Computed values

1. Ra<sub>2</sub>La<sub>2</sub>Mn<sub>4</sub>O<sub>11</sub> (Cmmm): r²SCAN+U electron effective mass along [001] 0.23 m0, m<sub>e</sub>* along a 2.2 m0, m<sub>e</sub>* along b 41 m0